Simulation summary

The (100) surface plane of TaRuO₄ (I4₁md) (slab thickness = 10.2 Å) was studied in r²SCAN, where its net spin moment equals 0.17 μB/atom.

neodymium dioxide (NdO₂) (C2/m) was studied in HISS, where its net spin moment equals 1.00 μB/atom.

Mg3HfMn2N6 (C2/m) was studied in GGA-PBEsol (remark: not the ground state), where its net spin moment equals 0.50 μB/atom.

Within GGA-PBEsol, a (101̄0) surface slab of AgTl₂VCl₆ (about 12 Å thick, orientation given in the ordered crystal's axes, with fluorine in place of the outermost chlorine) is found to have a net spin moment of 0.20 μB/atom.